DFT results

Ba5Bi3O (Fmmm), neutral O vacancy defect, 36 atoms per supercell, pure elements as reference by DFT (r2SCAN) => defect formation energy 4.98 eV
CdNa2O4Sn (P2/m), neutral Na-on-Sn antisite, 32 atoms per supercell, pure elements as reference by N12 (remark: doubtful: it includes the strain energy of another functional's geometry) => defect formation energy 5.25 eV
CaIn2SnTe4 (P2/m), neutral Te interstitial, 32-atom cell, from the pure elements by DFT (r2SCAN) => defect formation energy 1.54 eV
Ga8S2Se5Te (P1), neutral Te-on-Ga antisite (site 6 of 8), 32 atoms per supercell, pure elements as reference by r²SCAN+D4 (remark: doubtful: it includes the strain energy of another functional's geometry) => defect formation energy 2.94 eV
BrF3PdRb2 (Amm2), neutral Pd vacancy defect, 28 atoms per supercell, pure elements as reference by hybrid DFT (HSE06) => defect formation energy 3.85 eV
Cu4Zn3 (I4/mmm), neutral Cu-on-Zn antisite (next to 10 Cu and 4 Zn), 35-atom simulation cell, Zn-rich chemical potentials by hybrid DFT (HSE06) (remark: doubtful: it includes the strain energy of another functional's geometry) => defect formation energy 0.44 eV
W2GaSi3 (P4mm), neutral W vacancy (next to 1 Ga and 9 Si), 24-atom cell, from the pure elements by PET-OMat-S (machine-learned potential) => defect formation energy 3.54 eV
Ag3Cu4 (R3), neutral Ag vacancy defect, 28-atom simulation cell, Ag-rich chemical potentials by MACE-MPA-0 (machine-learned potential) => defect formation energy 0.70 eV
La2InGe (Amm2), neutral In-on-La antisite (next to 3 Ge and 4 In), 28-atom cell, from the pure elements by hybrid DFT (HSE06) (remark: doubtful: it includes the strain energy of another functional's geometry) => defect formation energy 1.42 eV
BCa2Rh6 (Fm-3m), neutral Rh vacancy defect, 36 atoms per supercell, pure elements as reference by hybrid DFT (HSE06) (remark: doubtful: it includes the strain energy of another functional's geometry) => defect formation energy 1.51 eV
AcBr2I (Cmcm), neutral Br vacancy, 24-atom cell, from the pure elements by HSE06+D3(BJ) (remark: doubtful: it includes the strain energy of another functional's geometry) => defect formation energy 4.41 eV
AuBa2Ga4Pt3 (P-4m2), neutral Pt vacancy defect (4-fold site), 30 atoms per supercell, pure elements as reference by hybrid DFT (HSE06) (remark: doubtful: it includes the strain energy of another functional's geometry) => defect formation energy 1.55 eV